Task: estimate the TASK result for C_i near the interface of nitrided SiO<sub>2</sub> with polar-face 4H-SiC (1.2 Å into the amorphous SiO2 from interface 1, the Si face, (0001), of 4H-SiC against nitrided SiO2, bonded to 1 C + 1 H at charge +2, bonded to 1 C + 1 H + 2 Si at charge -2) (remark: one site in one model; the defect moves or rebonds away from this site; the same calculation in HSE06 missed its lab check).
Answer: transition level above valence band of 4H-SiC (+1/0) 0.60 eV and transition level above valence band of 4H-SiC (0/-2) 2.79 eV